Simulation summary

Ta2CB (P-3m1) by SevenNet-l3i5 (machine-learned potential) -> modulus of rigidity (Hill average) 111.0 GPa, Young's modulus E in the Hill approximation 287.3 GPa, elastic stiffness c11 333.2 GPa, elastic stiffness c12 132.6 GPa, elastic stiffness c13 184.3 GPa, elastic stiffness c33 485.9 GPa
Al4AsS3 (I4/mmm) by r2SCAN meta-GGA -> min. optical phonon freq. at Γ (imag. as negative) 62.10 cm-1
BiLi2SbSe4 (P2/m) by DFT (PBEsol) -> min. optical phonon freq. at Γ (imag. as negative) 47.67 cm-1
MoZnN2 (P63/mmc), +1.5% biaxial strain in the (10-10) plane, other dimensions held by PET-MAD-S 1.6+D3(BJ) (machine-learned potential) -> min. optical phonon freq. at Γ (imag. as negative) 67.24 cm-1
AlCu (P4/mmm) by r2SCAN meta-GGA -> density of states within about 0.2 eV of the Fermi energy 0.270 states/eV per atom, average band velocity magnitude at EF 8.983 10⁵ m/s
Bi2O2S (bismuth oxysulfide) (P-3m1) by AM05 -> calculated band-gap energy 1.67 eV
LaIrAs (I41md) by PET-MAD-S 1.6 (machine-learned potential) (remark: without LO-TO splitting) -> highest phonon wavenumber at q = 0 (without LO–TO splitting) 229 cm-1
PtCoW (Imm2) by DFT (PBEsol) -> average volume per atom 13.5 Å³/atom
HfNi2Si2 (I4/mmm), at 5 GPa by HSE06 hybrid DFT -> calculated band-gap energy 0.00 eV
AlZn3Cd2 (R-3m), on the lattice of Mg2Zn3Al by vdW-DF-cx -> density of states within about 0.2 eV of the Fermi energy 0.336 states/eV per atom
Sc4SiSe3 (I4/mmm), +2% uniaxial strain along [100] by PET-OMAD-S (machine-learned potential) (remark: without LO-TO splitting) -> highest phonon wavenumber at q = 0 (without LO–TO splitting) 366 cm-1
GaCu2BS4 (I-4) by LC-ωPBE (remark: without LO-TO splitting) -> highest phonon wavenumber at q = 0 (without LO–TO splitting) 703 cm-1
Co2Ca2BSi (Immm), -3% biaxial strain in the (100) plane by r2SCAN meta-GGA -> lattice constant a 4.003 Å, b-axis length 5.836 Å, unit cell dimension c 8.782 Å, ρ_calc 3.836 g/cm^3, average nearest-neighbour interatomic distance 2.150 Å, distance from boron to the closest atom in its first coordination shell 1.777 Å
AsGaO2S (P4mm) by DFT-LDA (remark: without LO-TO splitting) -> highest phonon wavenumber at q = 0 (without LO–TO splitting) 614 cm-1
Zn2PdLa (R3m) by HSE06 hybrid DFT -> density of states within about 0.2 eV of the Fermi energy 0.581 states/eV per atom, average band velocity magnitude at EF 4.842 10⁵ m/s
GaZnPdSr (R3m) by r2SCAN meta-GGA -> heat of formation -0.56 eV per atom
K2PtC2 (P-3m1) by HSE06 hybrid DFT -> calculated band-gap energy 1.66 eV
InAu (Pm-3m) by HSE06 hybrid DFT -> calculated band-gap energy 0.00 eV; vs experiment: InAu (phase not stated): band gap 0 eV (a metal, no gap)
TaHf3N4 (Pmm2), +2.25% uniaxial strain along [100], other dimensions held by r2SCAN meta-GGA -> calculated band-gap energy 0.00 eV
D019 Ir3Mo by PET-MAD-S 1.6 (machine-learned potential) -> min. optical phonon freq. at Γ (imag. as negative) 91.43 cm-1
Na2CsAs (Fm-3m) by PBE0 -> calculated band-gap energy 1.80 eV
Hf2TiTaN (P4/mmm) by MS-PBEl -> density of states within about 0.2 eV of the Fermi energy 0.600 states/eV per atom
IrKS2 (R-3m) by PET-OMat-S (machine-learned potential) -> average volume per atom 24.4 Å³/atom
NiCoB2 (Amm2) by r2SCAN meta-GGA -> heat of formation -0.26 eV per atom
RbHI2 (I4/mcm) by PBEsol+D3(BJ) -> average volume per atom 33.9 Å³/atom
Ti2ZrHf3N6 (P4/mmm) by PBEsol+DMFT -> max. long-lived d moment (PM state) 0.135 Bohr magnetons, largest unscreened (instantaneous) d-shell local moment 1.450 Bohr magnetons, QP mass enhancement 1.147
ScYNa2Te4 (P2/m) by PBEsol+D3(BJ)-ATM (remark: doubtful) -> electron band mass 0.46 m0
AlVZr2N2 (Imm2), on the lattice of Ti2VAlN2 by r2SCAN meta-GGA -> average nearest-neighbour interatomic distance 2.001 Å, mean distance d_avg of the 3 nearest atoms from the Zr site 2.079 Å
AgZr4Mg (P4/mmm), on the lattice of MgZr4Cu by DFT (PBEsol) -> ab-plane electron-phonon resistivity at 300 K 58.60 μΩ·cm, ρph(300 K) along c 64.97 μΩ·cm, electron-phonon coupling parameter 0.714, conduction-electron mean free path at 300 K 3.175 nm
PtCaN (P42/mmc), +1.5% biaxial strain in the (110) plane by HSE06 hybrid DFT -> average volume per atom 17.2 Å³/atom
TaCdAg (P4/nmm) by HSE06 hybrid DFT -> density of states within about 0.2 eV of the Fermi energy 0.502 states/eV per atom
TaAgCu2 (Fm-3m) by r2SCAN meta-GGA -> ρ_calc 12.13 g/cm^3, average nearest-neighbour interatomic distance 2.644 Å, lattice constant a 6.107 Å, mean distance d_avg of the 12 nearest atoms from the Ag site 2.781 Å